Calculated properties

At the rev-vdW-DF2//r²SCAN+rVV10 level, the reaction Ru(CO)3(tmm·H)* + H2 → RuH(CO)3(tmm·H)* + H* (with that H on an atom that held the fragment) on TiN(111), with a full layer of O in the places of the next N, and H on one O in three, carrying the product of O-H* + Ru(tmm)(CO)3 → O-Ru(CO)3(tmm·H)* (0.93 nm² cell) (remark: not checked against measurements; from a constrained structure, not a true saddle; the precursor's own reaction is doubtful; the reference surface relaxed to a lower form) shows a barrier height measured from the adsorbed state of 0.55 eV and a transition-state energy referenced to the reactants at infinite separation of 0.44 eV.
According to r²SCAN+rVV10, the reaction hexyne → C6H10* (in which the surface's O-H bond parts; hexyne = 3-hexyne) on model Ru native oxide: disordered RuO2 overlayer on Ru(0001), 3.8 OH per nm² (1.57 nm² of surface per supercell) (remark: this method missed its lab check on barriers; one patch of a glass that a learned potential made; the saddle covers only part of the step) has a barrier height measured from the adsorbed state of 1.16 eV and a transition-state energy referenced to the reactants at infinite separation of -0.24 eV.
According to optB88-vdW//r²SCAN+rVV10, the reaction C4H9S* → C4H8 + S* + H* at a full inhibitor layer of butanethiol (bound by BuSH → C4H9S* + ½ H2; 5.0 per nm²) on (2×1) oxygen-covered Mo(110) surface (½ ML in threefold sites) (1.82 nm² of surface per supercell) (remark: r2SCAN+rVV10 missed its lab check on layers' densities and losses) has an activation energy of 1.35 eV, a ΔE_rxn to the adsorbed products of 0.29 eV, an energy of reaction to the separated products of 1.19 eV and an energy cost of desorbing the volatile by-product of 0.90 eV.
At the rev-vdW-DF2//r²SCAN+rVV10 level, the reaction Ru(C5H5)* + H2 → RuH* + CpH on amorphous TiO2 with 4.1 OH per nm², carrying the product of O-H* + RuCp2 → O-Ru(C5H5)* + CpH (1.46 nm² cell) (remark: not checked against measurements; a higher saddle may lie on the way; includes a rearrangement of the surface; one patch of a glass that a learned potential made; the adsorbed and transition states count from slightly different forms of the surface; the reference surface relaxed to a lower form) shows a barrier height measured from the adsorbed state of 1.27 eV.